Computed values

CoZnS2 [P-4m2], in the ZnCoSe2 lattice
functional: rVV10
maximum spin magnetic moment on a single atom: 2.021 μB

PtZrGe2 [P4/nmm]
functional: r²SCAN-L
density of states N(E) averaged over approximately E_F ± 0.2 eV: 0.514 states/eV per atom